Formula & Case & Method & Remark & Nuclear quadrupole coupling constant C_Q of ¹⁷O [MHz] \\
\hline
a-InGaZnO (In:Ga:Zn = 3:1:1) & O atom (bonded to 2 In and 2 Ga at 1.85 to 2.45 Å), sample 5, generated by quenching, no defect introduced & r2SCAN with semicore states & such values missed their lab check; a learned potential made the glass; the sign means little, as η is near 1 & -2.93 \\
a-InGaZnO (In:Ga:Zn = 2:3:1) & O atom (bonded to 3 In at 2.05 to 2.10 Å), sample 3, generated by quenching, no defect introduced & r2SCAN with semicore states & such values missed their lab check; a learned potential made the glass & 5.78 \\
a-InGaZnO (In:Ga:Zn = 4:1:1) & O atom (bonded to 2 In and 1 Ga; 3.02 Å from the defect) at an O vacancy holding two H (charge 0; as two H on metals; the missing O was bonded to 3 In and 1 Zn; nearest metals In at 2.2 Å, Zn at 2.2 Å, In at 2.3 Å, In at 2.5 Å and Ga at 3.2 Å) & LAK on r2SCAN geometries & such values missed their lab check; a learned potential made the glass & 4.27 \\
amorphous InZnO_x (In/Zn = 2/1) & O atom (bonded to 3 In and 1 Zn at 2.01 to 2.22 Å), sample 5, generated by quenching, no defect introduced & LAK on r2SCAN geometries & such values missed their lab check; a learned potential made the glass; the sign means little, as η is near 1 & -1.70 \\